{"formula": "LaNi3In6", "sg": "Pmmn, #59", "xc": "r²SCAN", "colour CIELAB (L*)": 78, "colour CIELAB (a*)": 1, "colour CIELAB (b*)": 1, "colour CIELAB (C*)": 1}
{"formula": "Sr2Pd3Ge2", "sg": "C2/m, #12", "xc": "r²SCAN", "colour CIELAB (L*)": 74, "colour CIELAB (a*)": 1, "colour CIELAB (b*)": 5, "colour CIELAB (C*)": 5}
{"formula": "Ta4VRu5", "sg": "P4/mmm, #123", "xc": "r²SCAN", "colour CIELAB (L*)": 79, "colour CIELAB (a*)": -1, "colour CIELAB (b*)": -3, "colour CIELAB (C*)": 3}
{"formula": "BaPd4As2", "sg": "Cmmm, #65", "xc": "r²SCAN", "colour CIELAB (L*)": 73, "colour CIELAB (a*)": -1, "colour CIELAB (b*)": 2, "colour CIELAB (C*)": 2}
{"formula": "Pd5Te6", "sg": "C2/m, #12", "xc": "r²SCAN", "colour CIELAB (L*)": 90, "colour CIELAB (a*)": -2, "colour CIELAB (b*)": 12, "colour CIELAB (C*)": 13}
{"formula": "BaPtAuSb2", "sg": "P2_1/m, #11", "xc": "r2SCAN+rVV10", "colour CIELAB (L*)": 71, "colour CIELAB (a*)": 0.00, "colour CIELAB (b*)": -3, "colour CIELAB (C*)": 3}
{"formula": "TiPd8Al2", "sg": "Immm, #71", "xc": "r²SCAN", "colour CIELAB (L*)": 83, "colour CIELAB (a*)": 0.00, "colour CIELAB (b*)": -2, "colour CIELAB (C*)": 2}
{"formula": "CaPtGa4", "sg": "Cmcm, #63", "xc": "r²SCAN", "colour CIELAB (L*)": 84, "colour CIELAB (a*)": -1, "colour CIELAB (b*)": 3, "colour CIELAB (C*)": 3}
{"formula": "LaYIr", "sg": "C2/m, #12", "xc": "r²SCAN", "colour CIELAB (L*)": 70, "colour CIELAB (a*)": 6, "colour CIELAB (b*)": -4, "colour CIELAB (C*)": 7}
{"formula": "ThPtIn", "sg": "P-62m, #189", "xc": "r²SCAN", "colour CIELAB (L*)": 79, "colour CIELAB (a*)": 0.00, "colour CIELAB (b*)": 4, "colour CIELAB (C*)": 4}
{"formula": "Nb12PdGa3", "sg": "Pmmm, #47", "xc": "r²SCAN", "colour CIELAB (L*)": 83, "colour CIELAB (a*)": 1, "colour CIELAB (b*)": 5, "colour CIELAB (C*)": 5}
{"formula": "LaY3Ag4", "sg": "P4/mmm", "xc": "r²SCAN", "colour CIELAB (L*)": 72, "colour CIELAB (a*)": 8, "colour CIELAB (b*)": 6, "colour CIELAB (C*)": 10}
{"formula": "MgPd12Al3", "sg": "P4/mmm, #123", "xc": "r²SCAN", "colour CIELAB (L*)": 84, "colour CIELAB (a*)": -2, "colour CIELAB (b*)": 2, "colour CIELAB (C*)": 3}
{"formula": "Ba3PdIn3Sn2", "sg": "P-62m, #189", "xc": "r²SCAN", "colour CIELAB (L*)": 77, "colour CIELAB (a*)": 1, "colour CIELAB (b*)": -1, "colour CIELAB (C*)": 1}
{"formula": "Ni2IrZn", "sg": "Pmm2, #25", "xc": "r²SCAN", "colour CIELAB (L*)": 83, "colour CIELAB (a*)": 1, "colour CIELAB (b*)": 3, "colour CIELAB (C*)": 3}
{"formula": "La3In", "sg": "I4/mmm, #139", "xc": "r²SCAN", "colour CIELAB (L*)": 85, "colour CIELAB (a*)": 0.00, "colour CIELAB (b*)": 0.00, "colour CIELAB (C*)": 0.00}